Q: What does LAK on r2SCAN geometries give for an In atom (bonded to 5 O at 2.03 to 2.21 Å) in a-InGaZnO4 at a low density of 4.75 g/cm³ (quenched, defect-free, sample ID 8) (remark: such values missed their lab check, which had only other elements; a learned potential made the glass)?
A: The C_Q(¹¹⁵In) is -268 MHz.